[HSE06 on r2SCAN geometries] amorphous oxide with a metal composition of In:Ga:Zn = 1:1:4, O atom (bonded to 1 In and 2 Ga; 2.36 Å from the defect) at interstitial H (charge -1; as a hydroxyl; nearest metals Zn at 2.4 Å, Zn at 2.4 Å, Ga at 3.1 Å, In at 3.4 Å and Ga at 3.4 Å) (remark: such values missed their lab check; a learned potential made the glass; metals trap two of the electrons, and in HSE06 such forms are almost never as stable as charge +1): ¹⁷O quadrupole coupling constant (C_Q) = 4.56 MHz
[r2SCAN] amorphous oxide with a metal composition of In:Ga:Zn = 1:1:2, In atom (with a share of the trapped electrons; neighbours O at 2.10, 2.20 and 2.21 Å; nearest metal In at 2.86 Å; 1.7 Å from the defect) at an O vacancy holding one H (charge -1; as H on metal; the missing O was bonded to 1 In, 1 Ga and 2 Zn; nearest metals In at 1.7 Å, In at 2.1 Å, Zn at 2.2 Å, Ga at 2.7 Å and Zn at 3.2 Å) (remark: such values missed their lab check, which had only other elements; a learned potential made the glass; metals trap two of the electrons, and in HSE06 such forms are almost never as stable as charge +1; includes a lasting rearrangement of the glass): QCC C_Q for In-115 = -255 MHz, η (EFG) = 0.41
[HSE06 on r2SCAN geometries] amorphous oxide with a metal composition of In:Ga:Zn = 10:1:1, O atom (bonded to 4 In; 3.55 Å from the defect) at an O vacancy holding one H (charge -1; as H on metal; the missing O was bonded to 3 In; nearest metals Ga at 1.6 Å, In at 2.1 Å, In at 2.1 Å, In at 2.2 Å and In at 3.9 Å) (remark: such values missed their lab check; a learned potential made the glass; it may ionize in a larger cell; metals trap two of the electrons, and in HSE06 such forms are almost never as stable as charge +1): ¹⁷O quadrupole coupling constant (C_Q) = 2.73 MHz
[B2GP-PLYP-D3(BJ)//ωB97X-D3(BJ)] gas-phase ionizing electron–Si(CF3)Cl collision yielding Cl + Si(CF3)⁺ + 2e with the ion in a rearranged structure (remark: not checked against measurements): 0 K thermochemical threshold energy = 10.96 eV
[PBEsol] single Ru adatom on Ta(110) with Sn in a quarter of its top layer (remark: not checked against measurements; probably depends on the cell's size; the added element's arrangement is assumed): adatom migration barrier for hopping in the most favourable direction = 1.591 eV
[LAK ΔSCF on r2SCAN geometries] InGaZnO4 (amorphous, low density, 5.53 g/cm³), Zn atom (neighbours O at 1.84, 1.90 and 2.02 Å; nearest metal Zn at 2.88 Å; 2.37 Å from the defect) at an O vacancy (charge +2; the missing O was bonded to 1 In, 1 Ga and 1 Zn; nearest metals Zn at 2.4 Å, In at 2.5 Å, Ga at 2.7 Å, Zn at 3.0 Å and In at 3.2 Å) (remark: not checked against measurements; a learned potential made the glass; without the cell's charged background, about 0.2 eV higher per unit of positive charge): Zn 2p core-level binding energy shift relative to the Zn average in the defect-free film = 1.14 eV
[r2SCAN+rVV10] phosphosilicate glass with one P to eight Si (modelled as Si32P4O74), reaction Si-O + H2O → Si-OH + H-O of one molecule with one Si-O bond, at one 1.62 Å bond picked as typical, with the attacked Si bonded to 4 O, and the leaving O to 2 Si at an angle of 137° to the bond (remark: the glass is a bond-switching model; includes a lasting rearrangement of the glass): ZPE correction to the energy of the reactant complex (relative to the isolated molecule and pristine glass) = 0.11 eV, zero-point energy correction to the transition-state energy relative to the free gas and the empty glass = -0.01 eV, zero-point contribution to the energy of reaction (referenced to the isolated molecule and pristine glass) = 0.11 eV
[r2SCAN with HSE06 band edges] C40 moly disilicide, C_i center (remark: a lower state may be missing; a charge may not be stable; a further charge may be stable; this method missed its lab check): highest stable charge state = 0.00 e, q_min (lowest stable charge state) = -2 e